First-principles data

rev-vdW-DF2 predicts that CuTe5 (space group No. 164) has an average volume per atom of 28 Å³ per atom.